Zr2Ag2AlGa (space group P-6m2); r²SCAN (remark: doubtful: the cell and its end members may not have kept one structure); mixing energy relative to ZrAgAl and ZrAgGa in the P$\bar{6}$m2 structure: 0.461 meV atom⁻¹